Computed values

Within PBEsol + Boltzmann transport with a constant mean free path, La2Ru3Ge5 (space group Ibam) (r2SCAN structure, axes c < a < b) (remark: the same calculation in r2SCAN missed its lab check; so anisotropic that a polycrystal's value can lie far from the mean) is found to have a weak-field ordinary Hall coefficient at 295 K with the magnetic field along the a axis of 3.76 ×10⁻¹⁰ m³/C, an ordinary low-field Hall coefficient R_H for B ∥ b at 295 K (negative for electrons) of 53.0 ×10⁻¹⁰ m³/C, a low-field ordinary Hall coefficient R_H at 295 K for B ∥ c of -0.638 ×10⁻¹⁰ m³/C and an ordinary Hall effect (OHE) coefficient averaged over orientations at 295 K (weak field, negative for electrons) of 18.7 ×10⁻¹⁰ m³/C.

La7Rh3 (space group P63mc) (r2SCAN structure) was studied in LAK + Boltzmann transport with a constant relaxation time (remark: the same calculation in r2SCAN missed its lab check on Hall coefficients for a constant mean free path), where its weak-field ordinary Hall coefficient at 295 K with the magnetic field along the a axis equals 3.57 ×10⁻¹⁰ m³/C, its low-field ordinary Hall coefficient R_H at 295 K for B ∥ c equals -1.07 ×10⁻¹⁰ m³/C and its ordinary Hall effect (OHE) coefficient averaged over orientations at 295 K (weak field, negative for electrons) equals 2.02 ×10⁻¹⁰ m³/C.